DFT-r2SCAN run on Au3Pd4Fe [P4/mmm] finished: mean interband ε2 from 800 to 2500 nm = 47
DFT-r2SCAN run on AlV8Hf3 [R3m] finished: calculated band gap with spin-orbit coupling = 0.00 eV
DFT-r2SCAN run on PdCuKO2 [Imma] finished: electrons per atom (filled shells, O 2p) = 5.0, band centre from the valence band top (filled shells, O 2p) = -4.24 eV
r2SCAN+rVV10 shifted to the HSE06 gap run on C6H12CoN8O8 [P-1] finished: refractive index at long wavelengths = 1.68, electronic permittivity = 2.81, refractive index at 589 nm = 1.71, birefringence at long wavelengths = 0.450, birefringence at 589 nm = 0.491, Abbe number = 28
DFT-r2SCAN run on Sn2Ga6Zn [C2/m] finished: mean Bader charge (Zn) = -0.12 e, mean Bader charge (Ga) = 0.04 e, mean Bader charge (Sn) = -0.06 e
DFT-r2SCAN run on CuZrGe [Pnma] finished: mean Bader basin volume (Zr) = 14.8 Å³, mean Bader basin volume (Cu) = 14.1 Å³, mean Bader basin volume (Ge) = 19.4 Å³
DFT-r2SCAN run on AgLaCa2F8 [I4/mmm] finished: volume = 14.6 Å³/atom
DFT-r2SCAN run on Cu2PdSc8 [C2/m] finished: quadrupole coupling size (Cu) = 21.7 MHz, highest NQR line (Cu) = 11.3 MHz